First-principles data

1. SmCuO3 (space group R-3c): DFT-r2SCAN (remark: 4f moments left out) maximum local magnetic moment 0.74 Bohr magnetons, magnetization 0.00 T, min(E_non-FM) − E_FM -114 meV per magnetic atom
2. Na5As2H (space group P4mm): DD-r2SCANH with spin-orbit coupling calculated band gap 1.4 eV